Calculated properties

Compound  Space group  Case  Functional  Result
Cu₂.₆₆₇Ag₀.₃₃₃PSe₄  Pmn2₁, No. 31  statistically disordered mixed crystal  r²SCAN  mean nearest neighbour distances (Cu–Se) 2.41 Å; mean nearest neighbour distances (Ag–Se) 2.60 Å
SrCuSb  P6₃/mmc, No. 194  (10-12) slab, terminated by CuSb over 2 Sr  r²SCAN+rVV10  work function 3.4 eV